Calculated properties

Au₂LiNaPb₂Te₄ (P2) / r2SCAN / average distance from Na to its 8 nearest neighbors: 3.288 Å / average distance from Li to its 8 nearest neighbors: 3.040 Å
Ba6NaCd2In3 (Immm) / PBEsol / average distance from Na to its 8 nearest neighbors: 3.735 Å